First-principles data

Q: What does hybrid DFT (HSE06) give for tetragonal HfO6Pb2Ru (I4/m)?
A: The magnetic moment per atom is 0.2 Bohr magnetons per atom.

Task: estimate the DFT (r2SCAN) result for tetragonal GdTe2 (gadolinium ditelluride) (P4/nmm).
Answer: magnetic moment per atom 2.3 Bohr magnetons per atom

Q: What does DFT (PBEsol) give for a hexagonal Al3CoNb2(10-10) slab (P63/mmc) (d_slab = 4.4 Å)?
A: The magnetic moment per atom is 0.1 Bohr magnetons per atom.

Task: estimate the BEEF-vdW result for monoclinic BaCo2O3 (P2/m).
Answer: magnetic moment per atom 0.5 Bohr magnetons per atom

Q: What does hybrid DFT (HSE06) give for the (100) surface of EuHBr (P4/nmm) (4.1 Å film)?
A: The magnetic moment per atom is 2.3 Bohr magnetons per atom.

Task: estimate the hybrid DFT (HSE06) result for a scheelite gadolinium niobate(101) slab (d_slab = 14.2 Å).
Answer: magnetic moment per atom 1.2 Bohr magnetons per atom

Task: estimate the hybrid DFT (HSE06) result for a tetragonal Cu4Ni4Pd(001) slab (I4/mmm) (d_slab = 7.1 Å).
Answer: magnetic moment per atom 0.4 Bohr magnetons per atom

Q: What does sX-LDA give for rhombohedral P2S6V (R3)?
A: The magnetic moment per atom is 0.1 Bohr magnetons per atom.

Q: What does DFT (PBEsol) give for monoclinic Co4IrRh2 (C2/m)?
A: The magnetic moment per atom is 1.0 Bohr magnetons per atom.

Q: What does MGGAC give for rhombohedral NdRbS2 (R-3m)?
A: The magnetic moment per atom is 0.8 Bohr magnetons per atom.

Q: What does DFT (PBEsol) give for a tetragonal Ni4Rh(110) slab (I4/m) (d_slab = 11.9 Å)?
A: The magnetic moment per atom is 0.7 Bohr magnetons per atom.

Q: What does DFT (r2SCAN) give for a tetragonal Ga2Ti2Y(100) slab (I4/mmm) (d_slab = 6.0 Å)?
A: The magnetic moment per atom is 0.7 Bohr magnetons per atom.

Q: What does hybrid DFT (HSE06) give for MnFePt6Ni (Fmm2)?
A: The magnetic moment per atom is 1.2 Bohr magnetons per atom.

Task: estimate the hybrid DFT (HSE06) result for a (10-10) film of Sc2Co3Al (about 9 Å thick (on the ordered crystal's own axes)).
Answer: magnetic moment per atom 0.7 Bohr magnetons per atom

Task: estimate the rVV10 result for a two-dimensional crystal of monoclinic F6MgMo (C2/m) (2-layer).
Answer: magnetic moment per atom 0.2 Bohr magnetons per atom

Q: What does DFT (r2SCAN) give for a monoclinic BiCl6CuTl(100) slab (C2) (d_slab = 13.8 Å)?
A: The magnetic moment per atom is 0.1 Bohr magnetons per atom.